Calculated properties

According to HSE06@PBE, a neutral vacant oxygen site (VO) in ZnMgO2 [P-4m2] (32-atom cell) has a calculated widest gap near the Fermi level of 3.029 eV and a calculated gap between filled and empty levels of 3.029 eV. As measured, Mg0.5Zn0.5O (alloy) has a band gap of 4.5 eV (film).